Task: estimate the r2SCAN+rVV10 result for IrRhPt4Al4 (space group C2/m) (remark: doubtful: it includes the strain energy of another functional's geometry).
Answer: formation energy referenced to the P3̄m1 phases of RhPt₂Al₂ and IrPt₂Al₂ 0.468 meV atom⁻¹